crystal, system, theory, remark, binding energy (positive if bound) relative to interstitial H 6.8 Å into the 4H-SiC (Fermi level at the VBM of 4H-SiC) [eV], binding energy (positive if bound) relative to interstitial H 6.8 Å into the 4H-SiC (Fermi level at mid-gap of 4H-SiC) [eV], binding energy (positive if bound) relative to interstitial H 6.8 Å into the 4H-SiC (Fermi level at the CBM of 4H-SiC) [eV]
a Si dangling bond (backed by two C and one N) with added H near the interface of nitrided SiO2 on 4H-SiC(11-20), 0.7 Å into the 4H-SiC from interface 1, r2SCAN, one site in one model; a lower structure may be missing; the same calculation in HSE06 missed its lab check, 1.78, 3.99, 2.62